[r2SCAN+rVV10] RbCu2Si (space group R-3m), (0001) surface: surface energy σ = 0.5 J m⁻²
[r2SCAN] K6Gd4O9 (space group C2/m): net magnetic moment μ = 0.0 Bohr magnetons per atom
[PET-MAD corrected by r2SCAN, by classical dynamics] AlMgNaF6 (space group Imma, No. 74), element: Na, temperature: 600, vacancies: 2: base-10 logarithm of the sodium tracer diffusivity D* (or its upper bound) at 600 K and 2% vacancies on the Na sublattice, by MD using a DFT-corrected machine-learning potential = -5.80 cm²/s, base-10 logarithm of the partial ionic conductivity of sodium at 600 K with 2% of Na sites unoccupied (value or upper bound) = -1.15 log₁₀ of S/cm, Arrhenius activation energy of sodium diffusivity with 2% of sodium sites unoccupied from MD simulations using a DFT-corrected machine-learning potential = 0.39 eV
[r2SCAN] hexagonal GaYO3 (space group P63cm, No. 185): shallow-donor binding energy in the hydrogenic effective-mass approximation = 47.15 meV, a_B* of a hydrogen-like donor = 12.2 Å, ε_static (point-charge screening) = 12.3